Simulation summary

crystal  space group  system  theory  remark  result
Y4As3F3  P2/m  O substituting for F (2-fold site), 16.7% O  r2SCAN  doubtful  total magnetic moment per cell 0.333 Bohr magnetons; largest local spin magnetic moment μ_spin 0.046 Bohr magnetons
In3As2Sb  I-4m2, no. 119  Si substituting for Sb, 1 in 5  PBE  doubtful  total magnetic moment per cell 0.493 Bohr magnetons; largest local spin magnetic moment μ_spin 0.042 Bohr magnetons
cubic SrTiO3  Pm-3m, no. 221  neutral Ti antisite on the Sr site, 40-atom cell  AM05  -  total magnetic moment per cell 1.968 Bohr magnetons; largest local spin magnetic moment μ_spin 1.440 Bohr magnetons
Mo4Se5S3  Cm, no. 8  Sb substituting for Mo (site 2 of 4), 1 in 8  PBE  -  total magnetic moment per cell 1 Bohr magnetons; largest local spin magnetic moment μ_spin 0.349 Bohr magnetons
In2AlP2Sb  P3m1  Ru substituting for In (site 3 of 4), 1 in 12  HSEsol  doubtful  total magnetic moment per cell 0.500 Bohr magnetons; largest local spin magnetic moment μ_spin 0.090 Bohr magnetons
GaAl6N7  R3m, no. 160  Hg substituting for Al (site 4 of 6), 5.56% Hg  LDA  doubtful: the moment doesn't fit the electron count, so bands are partly filled on this k-mesh  total magnetic moment per cell 0.797 Bohr magnetons; largest local spin magnetic moment μ_spin 0.181 Bohr magnetons
KFeSe2  C2, no. 5  neutral Se-site vacancy, 32-atom cell  r2SCAN  -  total magnetic moment per cell 0.000 Bohr magnetons; largest local spin magnetic moment μ_spin 3.364 Bohr magnetons
InGa3Al2N6  P-4m2  C substituting for N (site 3 of 3), 16.7% C  PBE  doubtful  total magnetic moment per cell 0.475 Bohr magnetons; largest local spin magnetic moment μ_spin 0.137 Bohr magnetons
Al2PAs  P3m1, no. 156  neutral As-site vacancy, 36-atom cell  PBE+D4  doubtful: the moment doesn't fit the electron count, so bands are partly filled on this k-mesh  total magnetic moment per cell 0.720 Bohr magnetons; largest local spin magnetic moment μ_spin 0.150 Bohr magnetons
Cs2RbI3  I4/mmm, no. 139  neutral Cs-site vacancy, 30-atom cell  PBEsol  -  total magnetic moment per cell 0.945 Bohr magnetons; largest local spin magnetic moment μ_spin 0.075 Bohr magnetons
TiGe3O8  Cmmm, no. 65  F substituting for O (site 2 of 3), 1 in 16  PBE  doubtful  total magnetic moment per cell 0.975 Bohr magnetons; largest local spin magnetic moment μ_spin 0.397 Bohr magnetons
orthorhombic Ca2Si  Pnma  Co substituting for Ca (4-fold site), 1 in 16  revPBE  doubtful: the moment doesn't fit the electron count, so bands are partly filled on this k-mesh  total magnetic moment per cell 2.849 Bohr magnetons; largest local spin magnetic moment μ_spin 1.618 Bohr magnetons
Al2InN3  Cmc21, no. 36  neutral In-site vacancy, 48-atom cell  r2SCAN+D3(BJ)  -  total magnetic moment per cell 3 Bohr magnetons; largest local spin magnetic moment μ_spin 0.508 Bohr magnetons
ScInN2  R-3m, no. 166  Pb substituting for In, under -2% of biaxial strain in the (0001) plane ({111} on the underlying cubic axes), 1 in 7  PBEsol  doubtful  total magnetic moment per cell 0.139 Bohr magnetons; largest local spin magnetic moment μ_spin 0.031 Bohr magnetons
Al2B3N5  R3m  neutral B vacancy (site 3 of 3), 40-atom cell  LDA  doubtful  total magnetic moment per cell 1 Bohr magnetons
TlAlF4  I4/mcm, no. 140  Zn substituting for Al, 1 in 4  mBJ  -  total magnetic moment per cell 1 Bohr magnetons; largest local spin magnetic moment μ_spin 0.127 Bohr magnetons